First-principles data

At the r²SCAN on PBEsol geometries level, randomly distributed O interstitials in CoSi (cobalt monosilicide) (space group P213) (c = 3.1/100 per lattice site, FM starting guess) (remark: this functional tends to overestimate metals' moments) shows a mean absolute local magnetic moment of 0.07 Bohr magnetons and a largest absolute magnetic moment on any atom of 0.96 Bohr magnetons. At the ωB97M-V/C-PCM//B3LYP-D4 level, water attack on the SiN_x model cluster Si(NH2)2(OH)-NHSiH3 in the aqueous phase with rupture of the Si–N bond (+2 explicit H2O, pure H2O, associative) (remark: this method missed its lab check) shows a Gibbs free energy of the fourth transition state (Si-N bond cleavage) relative to the separated reactants at 25 °C of 48.9 kJ/mol and a product-complex free energy at 25 °C, referenced to the free reactants of -27.0 kJ/mol. At the ωB97X-D3(BJ) level, the reactant complex of the gas-phase protolysis MoCp2Cl2 + CH3OH → Mo(CH3O)Cp2Cl + HCl (spin singlet) shows a H–Cl separation for the bond created by the reaction of 2.21 Å and a MBO of the H–Cl bond that forms in the reaction of 0.13. At the r²SCAN ΔSCF on r²SCAN+rVV10 geometries level, a surface Si atom (bonded to 3 Si, and to N of the adsorbate; 1.1 Å below the adsorbate-free surface's top heavy atom) beside intact adsorbed pyridine on adsorbate-free Si(111) (2×2) surface with adatoms and rest atoms (at a coverage of 0.65/nm²) (remark: the real surface's full reconstruction is left out) shows an EB(Si 2p3/2) (adsorbate-free surface E_vac = 0, calibrated to one experimental line) of 104.82 eV, a Si 2p3/2 BE shift from the substrate signal of 0.74 eV, a Si 2p3/2 initial-state shift vs. the substrate line of 0.52 eV and a Si 2p3/2 XPS shift due to final-state effects, measured from the substrate's own peak of 0.22 eV. At the rev-vdW-DF2 level, solid Pt(C10H5F7NO)2 (C10H5F7NO has SMILES [O-]C(=Cc1ccccn1)C(F)(F)C(F)(F)C(F)(F)F) (hypothetical P21/c molecular crystal with 2 formula units in the primitive cell, packing taken from the Pd analog) (remark: this method missed its lab check on differences between like compounds; melting and decomposition are ignored; this method overstates metal-organics' vapor pressures, on average over tenfold; a very soft mode may overstate the entropy and pressure; this functional's sublimation energies depend on the pseudopotentials) shows a decadic logarithm of the saturation pressure p_sat in Pa at 25 °C of -9.3, a decadic logarithm of the saturation pressure p_sat in Pa at 175 °C of -0.1, a decadic logarithm of the saturation pressure p_sat in Pa at 225 °C of 1.8, a decadic logarithm of the saturation pressure p_sat in Pa at 275 °C of 3.3 and a sublimation temperature at 1 Torr vapor pressure of 509 K. At the rev-vdW-DF2 level, adsorbed Al(N(CH3)2)Cl2 on the Al-terminated (100) facet of NiAl (remark: this method missed its lab check) shows an adsorption energy E_ads (negative = bound) of -3.08 eV and a reaction energy of formation from solid aluminum and the gases CH4, NH3, HCl and H2 of -3.62 eV. According to r²SCAN-D4/SMD//B3LYP-D4, AcOOH-mediated oxidation of the silicon model compound SiF3–SiH2SiH3 at its Si–Si bond in water (3 additional explicit water molecules, 1 M etchant, stepwise oxidation) (remark: this method missed its lab check) has a reactant-complex free energy at 25 °C, referenced to the free reactants of 23.5 kJ/mol, an activation free energy ΔG‡ from the isolated reactants to TS1 at 25 °C (H transfer with formation of the Si-O bond) of 23.4 kJ/mol, a ΔG of the adduct intermediate with respect to the separate reactants at 25 °C of 9.8 kJ/mol, a ΔG_TS2 relative to the separated reactants, 2 Si-O bond formations with Si-Si and O-O scission, 25 °C of 1.0 kJ/mol and a product-complex free energy at 25 °C, referenced to the free reactants of -510.8 kJ/mol. At the r2SCAN meta-GGA level, an O atom (bonded to 1 In and 2 Zn; to 1 In and 3 Zn without the defect; 3.54 Å from the defect) at an O vacancy holding one H (charge +1; as H on metal; the missing O was bonded to 2 In and 1 Zn; nearest metals Zn at 1.8 Å, In at 2.1 Å, In at 2.6 Å, In at 3.7 Å and Zn at 3.8 Å) in amorphous In-Zn oxide (In:Zn = 2:1) (remark: not checked against measurements; a learned potential made the glass; includes a lasting rearrangement of the glass; without the cell's charged background, about 0.2 eV higher per unit of positive charge; with the core hole its sign may differ) shows an O 1s XPS binding energy shift (initial-state approximation) referenced to the mean of all O sites in the defect-free film of -0.13 eV and an initial-state O 1s core-level binding energy shift relative to the same atom in the defect-free structure of -0.08 eV. According to PW6B95-D3(BJ)//ωB97X-D3(BJ), the vapor-phase conversion of Pt(PF3)3 into Pt(C2H5)I(PF3)3 via CH3CH2I oxidative addition (remark: the same calculation in ωB97M-V missed its lab check on transition metals' reaction enthalpies; the path may end in a higher isomer of the product) has a ΔH_rxn at 298 K of -40.9 kJ/mol. According to LDA + Landauer transport, cobalt at the Σ27 (115)[1-10] symmetric tilt grain boundary in fcc Cu (substitutional (Cu replaced), solute loading 1.0 atoms per nm²) (remark: the same calculation in r2SCAN missed its lab check on pure metals' clean boundaries; may depend on the cell's size; the solute hardly binds there; the solute's site lies off the boundary plane; what a magnetic solute adds depends strongly on the functional; may not be converged; the boundary changed form in its last relaxation) has a spin-up channel area-specific resistance of 0.253 fΩ m² and a spin-resolved specific resistance (spin down) of 0.589 fΩ m². According to HSE06+D3(BJ), V_N+H near the h-BN/1L-MoS2 interface (1.8 Å into the h-BN from interface 1) (remark: one site in one model; its depth differs with its charge; this method missed its lab check) has a Fermi-contact term A_iso for B-11, atom of highest spin density, q = +1 of 137.6 MHz. According to RPBE//r²SCAN+rVV10, the etch step (*Ge)GeCl3 + Br(g) → *Ge• + GeBrCl3(g) (Br• breaking the last Ge-Ge back bond; once the site has reacted with 2 Cl2) on Ge(100)-(2×1), with one Cl on each dimer atom (1.28 nm² cell) (remark: not checked against measurements; includes the strain of a crowded layer) has an energy change on desorption of the gaseous product of -0.21 eV.